## CuSeF (space group C2/m)
r2SCAN+rVV10 results
ΔH_f: -0.92 eV/atom

## ZnSc2Se4 (space group Fd-3m), (100) surface, ending in half a plane of Zn over Sc2Se4, from the bulk band edges
r2SCAN results
ionization potential (IP): 5.89 eV

## RuMg6O8 (space group Fm-3m)
r2SCAN results
Ru–O nearest-neighbor distance: 2.00 Å
Mg–O nearest-neighbor distance: 2.11 Å

## In2Sc5Te2(001) slab (space group Cmce), 2 Sc termination above In
r2SCAN results
mean of the two principal surface stresses (tension positive): 0.2 N/m